Computed values

DFT (r2SCAN) run on barium cadmium antimonide (BaCd2Sb2) [P-3m1, #164] finished: V/N = 32.8 A^3/atom
DFT (PBEsol) run on yttrium germanide (YGe3) [Cmcm, #63] finished: modulus of rigidity = 57 GPa, Young modulus = 139 GPa